| crystal | symmetry | method | remark | magnetization M [μB/atom] |
|---|---|---|---|---|
| CoF4 | I4/m | r²SCAN+U | - | 0.00 |
| RbNaBeF₄ | P3m1, trigonal | r2SCAN | - | 0.00 |
| Rb3AgSe2 | R-3c | r2SCAN | - | 0.00 |
| Fe2WAl | Fm-3m | r2SCAN | - | 0.00 |
| TbGaF₆ | Fm3̄m, cubic | PBE | 4f moments left out | 0.00 |
| LuCu₅S₄ | R3m, rhombohedral | HSE06 | - | 0.00 |
| Na₂ZnH₄ | Cmcm, orthorhombic | r2SCAN | - | 0.00 |
| Zr₆VSiC₂ | Fm3̄m, cubic | PBE | - | 0.28 |